Simulation summary

glassy In2O3, O atom (bonded to 4 In; 2.59 Å from the defect) at an O vacancy holding two H (charge +2; as one H on metal and a hydroxyl; the missing O was bonded to 4 In; nearest metals In at 2.0 Å, In at 2.3 Å, In at 2.4 Å, In at 3.0 Å and In at 3.7 Å) by r2SCAN (remark: not checked against measurements; a learned potential made the glass; without the cell's charged background, about 0.2 eV higher per unit of positive charge; with the core hole its sign may differ) → O 1s binding energy shift in the initial-state approximation, relative to the O mean in the pristine film 0.10 eV, initial-state O 1s core-level shift (CLS) from the same atom's binding energy in the pristine structure 0.24 eV
AlSb [F-43m], Te on Sb's site, charge +1 by r2SCAN → distance of the tellurium atom from its nominal lattice position 0.00 Å
gas-phase dissociative ionization e⁻ + In(NMe2)2 → In(NMe2)⁺ + NMe2 + 2 e⁻ by PBE0-D3(BJ)//ωB97X-D3(BJ) (remark: not checked against measurements) → 0 K thermochemical threshold energy 7.34 eV
Ir [Fm-3m], vacancy-mediated migration of Ru, substitutional on the Ir site, paired with V_Ir by r2SCAN (remark: this method missed its lab check on differences between solutes) → diffusion activation energy at the equilibrium vacancy concentration 4.38 eV, activation energy for diffusion with a frozen-in vacancy concentration 2.73 eV